Simulation summary

With LAK with a full core hole on r2SCAN geometries, we obtain for an O atom (neighbours Zn at 1.89 Å (which has 3 O), In at 2.11 Å (5 O), In at 2.17 Å (5 O); 2.7 Å from the defect) at an O vacancy (charge 0; the missing O was bonded to 2 Ga and 1 Zn; nearest metals Ga at 1.4 Å, Ga at 1.6 Å, Zn at 2.2 Å, Ga at 3.3 Å and In at 3.3 Å) in low-density a-InGaZnO$_{4}$ (ρ = 5.24 g/cm³) (1 eV smearing, energy calibration from the experimental ZnO peak position) (remark: not checked against measurements; a learned potential made the glass) a maximum cross-section σ$_{max}$ of the 1st of 2 O K-edge absorption peaks of 1.19 Mb and a maximum cross-section σ$_{max}$ of O K-edge absorption peak 2 of 2 of 0.60 Mb.

With r2SCAN with half a core hole, we obtain for an O atom (neighbours In at 2.12 Å (which has 5 O), In at 2.12 Å (6 O), In at 2.18 Å (6 O), Zn at 2.32 Å (5 O)) in amorphous InZnO_x (In/Zn = 5/1) (defect-free, melt-quenched sample 7, broadened by 1 eV, energy scale aligned to the experimental peak of ZnO) (remark: not checked against measurements; a learned potential made the glass) a maximum cross-section σ$_{max}$ of the 1st of 4 O K-edge absorption peaks of 1.13 Mb, a maximum cross-section σ$_{max}$ of O K-edge absorption peak 2 of 4 of 0.76 Mb, a photoabsorption cross-section σ at the 3rd of 4 O K-edge peaks of 0.71 Mb and an O K-edge XAS peak cross-section (peak 4 of 4) of 0.46 Mb.

With LAK with a full core hole on r2SCAN geometries, we obtain for an O atom (of a hydroxyl; neighbours Zn at 1.94 Å (which has 4 O), Zn at 2.08 Å (4 O), Zn at 2.12 Å (4 O); H at 0.967 Å; 0.97 Å from the defect) at interstitial H (charge +1; as a hydroxyl; nearest metals Zn at 2.4 Å, Zn at 2.6 Å, Zn at 2.6 Å, Zn at 2.6 Å and Zn at 2.7 Å) in amorphous GaZnO_x (Ga/Zn = 1/5) (1 eV smearing, energy calibration from the experimental ZnO peak position) (remark: not checked against measurements; a learned potential made the glass) a maximum cross-section σ$_{max}$ of the 1st of 3 O K-edge absorption peaks of 0.97 Mb, a maximum cross-section σ$_{max}$ of O K-edge absorption peak 2 of 3 of 1.33 Mb and a photoabsorption cross-section σ at the 3rd of 3 O K-edge peaks of 0.45 Mb.

With r2SCAN with half a core hole, we obtain for an O atom (neighbours Ga at 1.84 Å (which has 4 O), Ga at 1.86 Å (4 O), Zn at 1.95 Å (4 O)) in amorphous GaZnO_x (Ga/Zn = 1/1) (defect-free, melt-quenched sample 6, broadened by 1 eV, energy scale aligned to the experimental peak of ZnO) (remark: not checked against measurements; a learned potential made the glass) an oxygen K-shell absorption cross-section σ at the spectrum's only peak of 1.67 Mb.

With r2SCAN with a full core hole, we obtain for an O atom (neighbours Ga at 1.88 Å (which has 4 O), Ga at 2.00 Å (6 O), In at 2.27 Å (6 O), In at 2.43 Å (6 O)) in amorphous InGaO_x (In/Ga = 1/1) (defect-free, melt-quenched sample 6, broadened by 1 eV, energy scale aligned to the experimental peak of ZnO) (remark: not checked against measurements; a learned potential made the glass) a maximum cross-section σ$_{max}$ of the 1st of 2 O K-edge absorption peaks of 1.07 Mb and a maximum cross-section σ$_{max}$ of O K-edge absorption peak 2 of 2 of 0.89 Mb.

With LAK with a full core hole on r2SCAN geometries, we obtain for an O atom (neighbours Zn at 1.96 Å (which has 4 O), Zn at 1.97 Å (4 O), Zn at 2.08 Å (4 O), Zn at 2.18 Å (3 O); 2.72 Å from the defect) at an O vacancy (charge 0; the missing O was bonded to 4 Zn; nearest metals Zn at 1.4 Å, Zn at 1.7 Å, Zn at 2.1 Å, Zn at 2.5 Å and Zn at 3.6 Å) in amorphous In-Zn oxide (In:Zn = 1:5) (1 eV broadening, energy scale calibrated to ZnO's measured peak) (remark: not checked against measurements; a learned potential made the glass) a maximum cross-section σ$_{max}$ of the 1st of 2 O K-edge absorption peaks of 1.18 Mb and a maximum cross-section σ$_{max}$ of O K-edge absorption peak 2 of 2 of 0.50 Mb.

With r2SCAN with half a core hole, we obtain for an O atom (of a hydroxyl; neighbours In at 2.08 Å (which has 6 O), In at 2.29 Å (6 O), In at 2.51 Å (7 O); H at 0.982 Å; 0.98 Å from the defect) at interstitial H (charge +1; as a hydroxyl; nearest metals Zn at 2.5 Å, In at 2.5 Å, Ga at 2.7 Å, In at 2.7 Å and In at 2.9 Å) in amorphous In-Ga-Zn oxide (In:Ga:Zn = 2:1:1) (1 eV broadening, energy scale calibrated to ZnO's measured peak) (remark: not checked against measurements; a learned potential made the glass; includes a lasting rearrangement of the glass) a maximum cross-section σ$_{max}$ of the 1st of 3 O K-edge absorption peaks of 0.76 Mb, a maximum cross-section σ$_{max}$ of O K-edge absorption peak 2 of 3 of 1.23 Mb and a photoabsorption cross-section σ at the 3rd of 3 O K-edge peaks of 0.89 Mb.

Calculations on an O atom (neighbours Ga at 1.97 Å (which has 4 O), Zn at 1.97 Å (4 O), Zn at 2.10 Å (4 O), Zn at 2.11 Å (4 O); 3.89 Å from the defect) at an O vacancy (charge 0; the missing O was bonded to 3 Ga; nearest metals Ga at 1.6 Å, Ga at 1.7 Å, Zn at 3.4 Å, Zn at 3.4 Å and Ga at 3.5 Å) in amorphous GaZnO_x (Ga/Zn = 2/1) (1 eV smearing, energy calibration from the experimental ZnO peak position) with r2SCAN with a full core hole (remark: not checked against measurements; a learned potential made the glass; includes a lasting rearrangement of the glass) yield a maximum cross-section σ$_{max}$ of the 1st of 2 O K-edge absorption peaks of 1.62 Mb and a maximum cross-section σ$_{max}$ of O K-edge absorption peak 2 of 2 of 0.46 Mb.